First-principles data

optB88-vdW//rev-vdW-DF2 predicts that N₂ on the Ru(0001) surface at a cod precoverage of 1.3 molecules nm⁻² (1.59 nm² cell, cod: 1,5-cyclooctadiene) (remark: the same calculation in rev-vdW-DF2 missed its lab check on clean surfaces; the clean surface's cell may differ in width) has a change in adsorption energy from the clean surface (positive if weaker) of -0.04 eV.
optB88-vdW//rev-vdW-DF2 predicts that MoOCl₃ on Mo(110) with 8.0 preadsorbed Cl atoms per nm² (1.12 nm² cell) (remark: the same calculation in rev-vdW-DF2 missed its lab check on clean surfaces; the layer rearranges into a higher form than its reference, and a lower one may exist; an adsorbed state may be short-lived; it may split as it lands) has a change in adsorption energy from the clean surface (positive if weaker) of 4.34 eV.